First-principles data

An In atom (bonded to 6 O at 2.15 to 2.35 Å) in amorphous In-Zn oxide (In:Zn = 5:1) (defect-free, quenched sample 3) was studied in LAK on r²SCAN geometries (remark: such values missed their lab check, which had only other elements; a learned potential made the glass), where its quadrupole coupling C_Q of ¹¹⁵In equals 107 MHz.
one substitutional Sn at a first-layer Si site on Mo/Si-terminated MoSi₂(110) in its tetragonal form (off-site relaxation of Sn) was studied in rev-vdW-DF2 (remark: this method missed its lab check on pure metals), where its substitution energy (Sn taken from solid α-Sn, Si returned to solid Si) equals 0.10 eV and its segregation energy (from the like site 4.5 Å deep, negative if this site is favored) equals -1.88 eV.